DFT results

BiAlO3 (space group R3m) (uniaxial strain ε = -0.75% along [11-20]) was studied in DFT (PBEsol), where its calculated E_g (direct) equals 2.854 eV.
Within DFT (PBE), CoAl5 (space group P4/mmm) (remark: without LO-TO splitting) is found to have a highest phonon wavenumber at q = 0 (without LO–TO splitting) of 319 1/cm.
Hg4S2TeSe (space group P-4m2) (+3.6% biaxial strain in the (110) plane, other dimensions held) was studied in CHGNet 0.3.0 (machine-learned potential), where its energy relative to the unstrained structure equals 18.71 meV per atom and its mean biaxial stress (tension positive) equals 2.630 GPa.
Na3CuCl4 (space group P-43m) was studied in DFT (PBE), where its lowest zone-center optical phonon frequency (negative if imaginary) equals 57.15 1/cm and its mean electronic dielectric constant ε_∞ equals 2.525.
Ta2CO (space group P-6m2) was studied in DFT (PBE), where its mean density of states in a window of roughly ±0.2 eV centred on E_F equals 0.040 states/eV per atom.
Within DFT (PBE), ordered In0.5Ga0.5P0.5As0.5 (space group R3m) (under biaxial strain of +0.75% in the (0001) plane) is found to have a lattice strain Δd/d_0 of the (0001) planes of -0.360 %.
Within DFT (PBEsol), ordered In0.5Al0.5P0.5As0.5 (space group P3m1) is found to have a C13 of 37.02 GPa, a C33 of 140.0 GPa, a C44 of 27.46 GPa, a Poisson's ratio (Hill) of 0.289, an empirically estimated Vickers hardness of 5.075 GPa and a longitudinal sound velocity v_l (polycrystalline) of 5.149 km s⁻¹.
BaAl2HfO6 (space group P4/mmm) was studied in DFT (PBE), where its m_h* (harmonic average over directions) equals 2.198 mₑ, its modulus of rigidity (Hill average) equals 117.6 GPa, its modulus of elasticity (Hill average) equals 291.4 GPa, its C11 equals 306.7 GPa and its C12 equals 166.2 GPa.
Within rev-vdW-DF2, Pt3CoGeSi3 (space group Pm) (P = 16 GPa) is found to have a mean density of states in a window of roughly ±0.2 eV centred on E_F of 0.251 states/eV per atom.
K2PtC2 (space group P-3m1) was studied in GW (G₀W₀@LDA), where its calculated E_g (direct) equals 1.752 eV.
Within MACE-MPA-0 (machine-learned potential), Pt6AgIn (space group P4/mmm) is found to have a lowest zone-center optical phonon frequency (negative if imaginary) of 64.30 1/cm.
Within r2SCAN meta-GGA, ordered NbS0.5Se1.5 (space group P3m1) (remark: doubtful: it includes the strain energy of another functional's geometry) is found to have a formation energy of -0.99 eV/atom.
Within DFT (PBE), Mg2Cd4ZnSe7 (space group R3m) is found to have a conduction-band effective mass of 0.11 mₑ.
ordered Ge0.5Si0.5O2 (space group Pmn2_1) ([001]–[100] shear strain: +4.5%) was studied in rigid-ion Morse (force field), where its energy relative to the unstrained structure equals 7.712 meV per atom and its σ_shear equals 6.235 GPa.
EuPbHfTiO6 (space group F-43m) was studied in MACE-MPA-0 (machine-learned potential) (remark: without LO-TO splitting), where its highest phonon wavenumber at q = 0 (without LO–TO splitting) equals 797 1/cm.
Within PW91+U, lanthanum scandate (LaScO3) (space group P3m1) is found to have a m_h* (harmonic average over directions) of 2.056 mₑ.
R8 silicon (uniaxial strain ε = -1% along [0001]) was studied in SCC-DFTB (tight binding) (remark: without LO-TO splitting), where its highest phonon wavenumber at q = 0 (without LO–TO splitting) equals 485 1/cm. Measurements on unstrained Si (Fd-3m) find a highest zone-centre phonon of 520 cm⁻¹ (Raman scattering).
Within LAK, MgGeO2 (space group P4mm) is found to have a m_h* (harmonic average over directions) of 1.264 mₑ.
Within HSE06 hybrid DFT, HfSn2Se6 (space group P-3m1) is found to have a calculated energy band gap of 1.06 eV.
RuFeTe4 (space group P2/m) (uniaxial strain ε = +1% along [010]) was studied in DFT-LDA, where its V/N equals 21.1 Å³/atom.
Within DFT (PBEsol), sodium yttrium fluoride (NaYF4) (space group R-3m) is found to have a V/N of 13.7 Å³/atom.
Within LAK, TiVO4 (space group I-4m2) (P = 4 GPa) is found to have a mean density of states in a window of roughly ±0.2 eV centred on E_F of 0.483 states/eV per atom, a spin polarization P close to the Fermi level of 99.96 % and a maximum site-projected spin moment of 1.029 μB.
Within PBE+U, CaCrMnO4 (space group Pmn21) is found to have a formation energy of -2.57 eV/atom.
Within PET-OMAD-S (machine-learned potential), PbSi2N4 (space group P2_1/m) is found to have a formation energy of -0.36 eV/atom.